Within SevenNet-0 (machine-learned potential), Ba3ZnO (#221) (on the lattice of Ca3ZnO) (remark: without LO-TO splitting) is found to have a highest Γ-point phonon frequency of 255 1/cm. CuAg3In (Cm) was studied in PBEsol, where its mean atomic volume equals 16.5 Å^3/atom. Within HSE06, Sb2Te2Se (#11) (remark: doubtful: it includes the strain energy of another functional's geometry) is found to have a formation energy from the elements of -0.11 eV per atom. Within HSE06, NbPt3 (#221) (on the lattice of NbRh3) is found to have a calculated band gap Eg of 0.00 eV.